amorphous SiO2 with 4.1 OH/nm², reaction O-H* + ZnEt2 → O-ZnEt* + C2H6 (ZnEt2 = diethylzinc) at a full inhibitor layer of (dimethylamino)trimethylsilane (bound by SiMe3(NMe2) + H* → SiC3H9* + C2H7N; 2.8 per nm²), 1.45 nm² cell / r2SCAN+rVV10 (remark: not checked against measurements; one patch of a glass that a learned potential made; the slab has a lower form) / energy of the transition state with respect to the separated reactants 0.41 eV / transition-state energy relative to the adsorbed state 0.99 eV / ΔE_rxn (separated reactants → adsorbed products) -1.50 eV / ΔE, separated reactants → separated products -1.26 eV
amorphous Si3N4 with 4.3×10¹⁴ cm⁻² NH2 and 4.3×10¹⁴ cm⁻² NH, reaction N-H* + MoO2Cl2 → N-MoO2Cl* + HCl at a full inhibitor layer of 1,2-ethanedithiol (bound by ethanedithiol + NH2* → C2H5S2* + NH3; 3.4 per nm²), 1.16 nm² cell / HSE06-D3(BJ)//r2SCAN+rVV10 (remark: not checked against measurements; its edge-sharing tetrahedra may be unusually reactive; one patch of a glass that a learned potential made; the reference layer relaxed to a lower form; the slab has a lower form) / energy of the transition state with respect to the separated reactants 0.54 eV / transition-state energy relative to the adsorbed state 1.29 eV / ΔE_rxn (separated reactants → adsorbed products) 0.19 eV / ΔE, separated reactants → separated products 0.20 eV
clean (0001) surface of ruthenium, reaction [C6H15O3Si]* + Ru(PhEt)(Et-chd) → [C6H15O3Si]Ru(PhEt)* + Et-chd (Ru(PhEt)(Et-chd) = (1-ethyl-1,4-cyclohexadiene)(ethylbenzene)ruthenium) at a full inhibitor layer of trimethoxy(propyl)silane (bound by Si(nPr)(OMe)3 → SiC6H15O3* + ½ H2; 1.9 per nm²), less one molecule per cell,, 1.57 nm² cell / rev-vdW-DF2//r2SCAN+rVV10 (remark: not checked against measurements; from a constrained structure, not a true saddle; the constraint may raise the top) / energy of the transition state with respect to the separated reactants 2.29 eV / transition-state energy relative to the adsorbed state 3.73 eV
clean (111) surface of copper, reaction Hf(NMe2)4 → C8H23HfN4* + H* (by C-H scission; Hf(NMe2)4 = tetrakis(dimethylamido)hafnium) at a full inhibitor layer of 3-hexyne (bound by hexyne → C6H9* + ½ H2; 2.7 per nm²), less one molecule per cell,, 1.48 nm² cell / optB88-vdW//r2SCAN+rVV10 (remark: not checked against measurements; an unconfirmed saddle; the inhibitors move aside, over an unknown barrier) / energy of the transition state with respect to the separated reactants 0.01 eV / transition-state energy relative to the adsorbed state 1.08 eV